Simulation summary

LDA run on monoclinic ordered In₀.₅Ga₁.₅NAs(010) surface (space group #8), 9.0 Å film (remark: doubtful: it includes the strain energy of another functional's geometry) finished: surface energy = 0.03 J/m2
PBEsol run on orthorhombic Ti₂ZnO(001) surface (space group #63), 8.2 Å film finished: work function = 3.66 eV
HSE06 run on tetragonal ordered YAs₀.₂Sb₀.₈(100) surface (space group #139), 4.3 Å film finished: ionization energy = 4.58 eV
HSE06 run on tetragonal WMo₂Cr (space group #99), Re_W, 1 in 8 finished: substitution energy = -0.05 eV
r²SCAN run on Cd2HgSTe2 (space group I-4m2) finished: lattice constant a = 4.502 Å, lattice constant c = 18.83 Å, density = 6.202 g/cm³, mean distance to the nearest neighbour = 2.712 Å, mean distance from S to its 4 nearest neighbours = 2.606 Å
HSE06 run on Pb4Sn4Se3Te5 (space group Cm), Bi substituting for Pb (site 1 of 3), 1 in 8 (remark: doubtful: it includes the strain energy of another functional's geometry) finished: substitution energy = 1.20 eV
r²SCAN+SOC run on LaZnGa3 (space group I4mm), neutral Ga-on-Zn antisite, 25-atom cell, from the pure elements finished: formation energy = 0.07 eV
r²SCAN run on hexagonal Ti₄AuInC₂ (space group #187), Pb_In, 1 in 4 finished: density of states within about 0.4 eV of the Fermi level = 0.556 states/eV per atom
r²SCAN run on rhombohedral Sr₄IrO₆ (space group #167), P_O, 1 in 24 finished: net spin moment of the cell = 3 μB, largest spin moment on one atom = 0.512 μB
HSE06 run on AgAl, (100)-oriented film, about 9 Å thick ({110} on the underlying cubic axes), with In for the outermost Al finished: calculated band gap = 0.00 eV
PBE0+SOC run on orthorhombic ordered Mg₀.₂Cd₀.₄Hg₀.₄Te (space group #22), Se_Te (next to 4 Hg), 1 in 15 finished: calculated widest gap near the Fermi level = 1.313 eV, calculated gap between filled and empty levels = 1.313 eV
PBEsol run on rhombohedral BaLaTe₂(10-10) surface (space group #166), 4.0 Å film finished: work function = 2.70 eV